- MnI2 (Pnnm, orthorhombic): HSE maximum local moment m_max 4.60 Bohr magnetons, μ_0M_s 0.00 T, ferromagnetic stabilization energy relative to the lowest competing magnetic order -26 meV per magnetic atom [measured: MnI2 (trigonal, P-3m1): ordered moment = 4.6 μB (for Mn, 1.3 K)]
- MgNi2 (Fd-3m, cubic): r²SCAN (remark: the magnetic order is undecided) maximum local moment m_max 0.33 Bohr magnetons, μ_0M_s 0.18 T, absolute value of the spin polarization at EF 34 %, ferromagnetic stabilization energy relative to the lowest competing magnetic order 5 meV per magnetic atom